[HSE06 on r2SCAN geometries] non-crystalline InGaZnO₄ formed by cooling at 3 kelvin per picosecond, O vacancy (charge +1) (remark: not checked against measurements; a learned potential made the glass; such forms are almost never the stable ones; some sites may ionize in a larger cell): SD of the complete ESR hyperfine pattern from In, Ga and H (30-site average) = 192.0 mT, standard deviation σ of the entire electron paramagnetic resonance spectrum due to indium, gallium and hydrogen hyperfine splittings, smallest of 30 sites = 45.3 mT, second-moment width √M2 of the whole EPR spectrum from In, Ga and H hyperfine couplings (highest of 30 sites) = 670.0 mT, site-to-site variability (1σ) of the overall EPR envelope width, taken as a standard deviation, from In, Ga and H hyperfine structure (30 sites) = 172.4 mT